Calculated properties

Formula  Symmetry  Case  Theory  Remark  Net moment [μB/atom]  expt.
Pt4GeV  P-6m2  -  LAK  -  0.3  -
Sr6ZnV2O12  No. 12  -  PBE+U  -  0.0  -
CrFePtPd  No. 25  +2.25% shear strain between [001] and [010]  GGA-PBEsol  -  0.0  -
CoNi  No. 74  -  DFT-LDA  -  1.1  Co0.5Ni0.5 (alloy, fcc, Fm-3m): saturation moment per atom 1.173 μB (298 K)
ZrVS4  No. 187  -1% biaxial strain in the (0001) plane  DFT-LDA  -  0.1  -
Ca3Mn2O5  No. 71  -  r²SCAN  -  0.7  -
NiO  Fm-3m  -2% biaxial strain in the (001) plane  GGA-PBEsol  not the ground state  0.5  -
VMoS4  No. 187  on the lattice of TaMoS4  r2SCAN+rVV10  -  0.2  -
L21 TiCo2Mn  -  -  GGA-PBEsol  -  1.2  -
SmLaSb2Te2  No. 99  -0.75% biaxial strain in the (100) plane  GGA-PBEsol  -  0.9  -
HoOs2Sn2  I4/mmm  -  r2SCAN+rVV10  -  0.8  -
MgCd2Mn3Te6  No. 123  -  GGA-PBEsol  -  1.2  -
ZnFePBr  -  atomically thin sheet  GGA-PBE  not the ground state  0.7  -
awaruite (Ni3Fe)  -  +0.5% uniaxial strain along [001]  GGA-PBE  -  1.2  unstrained Fe0.25Ni0.75 (Pm-3m): saturation moment per atom 1.22 μB (single crystal, 300 K, atomically ordered, volume magnetization)
Sc3RhCo2Sn3  No. 189  -  GGA-PBE  -  0.1  -
LuFeAl  Amm2  -  GGA-PBE  -  0.5  LuFeAl (MgZn2 type, P63/mmc): saturation moment per atom 0.033 μB